Sc5Sb4Se [#71], (100) surface, 8.1 Å thick layer by HSE06 hybrid DFT → work function 3.79 eV
Mg5Bi [#189], (10-10) surface, 19.2 Å thick layer by r2SCAN meta-GGA → work function 3.51 eV
Zr4ZnIn [#12], (100) surface, 14.6 Å thick layer by HSE06 hybrid DFT → work function 3.69 eV
Pd6InBi2, film, in (10-10) orientation,, ≈13-Å-thick layer, indices in the ordered crystal's lattice basis by GGA-PBEsol → work function 4.43 eV
Sc4Ni5Zn [#123], (110) surface, 8.8 Å thick layer by HSEsol → work function 3.73 eV
Zr3Se4Te2 [#12], two-dimensional crystal, 1L by DFT-LDA (remark: doubtful) → work function 5.31 eV
YRh2B2C [#139], (100) surface, 9.4 Å thick layer by HSEsol → work function 4.29 eV
Sc3Pd2Al3Si [#189], (10-10) surface, 12.2 Å thick layer by BLYP → work function 3.20 eV
MgYCu2 [#225], (110) surface, 7.0 Å thick layer by MGGAC → work function 3.23 eV
Ti3Mo2Zn [#123], (101) surface, 9.0 Å thick layer by AM05 → work function 2.88 eV
Ni6Zn2Ge [#189], (10-10) surface, 17.6 Å thick layer by GGA-PBEsol → work function 4.91 eV
Ru [#166], (0001) surface, 17.1 Å thick layer by r2SCAN meta-GGA → work function 5.01 eV; vs measured: Ru (hcp, P63/mmc): work function = 5.4 eV (single crystal, (0001) face)